DFT results

uncovered Mo(110) compared with a SiOCH surrogate, methylated amorphous SiO2 carrying 2.8 Si-bound CH3 and 1.4 OH per nm², initial uptake of bis(ethylcyclopentadienyl)ruthenium after the inhibitor ethanol (100 Pa; a full layer wherever it stays), precursor partial pressure 10 Pa; transition-state theory on r²SCAN+rVV10 (no better than guessing on published processes) (remark: this method missed its lab check on sticking probabilities; first steps on ideal surfaces, not a film's selectivity; one patch of a glass that a learned potential made; the limits are for a further step that takes 1 s or no time; the slab may have a lower form; this approach missed its lab check on selectivity; uptake on Mo(110) is rough; uptake on SiOCH is rough); lower limit of log10 of the uptake rate on Mo(110) over that on SiOCH (150 °C): 8.3; upper limit of log10 of the uptake rate on Mo(110) over that on SiOCH (150 °C): 12.2